Calculated properties

Calculations on a shorted metal-ferroelectric-metal structure of Pca2_1 HfO2(001) with Mo(110) as top and bottom electrodes (8 cation planes thick, bcc Mo strained to fit the film, abrupt single-domain model, polarization counted from cubic fluorite, with 1/2 H added for each outermost cation at its top interface, polarized away from the top interface, at the interface that the polarization points away from) with r2SCAN+rVV10 (remark: not checked against measurements) yield an areal density of contacts from the film's H to the electrode's Mo of 8.9 per nm², a shortest length of contacts from the film's H to the electrode's Mo of 1.85 Å, a mean length of contacts from the film's H to the electrode's Mo of 1.98 Å, an areal density of contacts from the film's O to the electrode's Mo of 17.8 per nm², a shortest length of contacts from the film's O to the electrode's Mo of 2.10 Å and a mean length of contacts from the film's O to the electrode's Mo of 2.19 Å.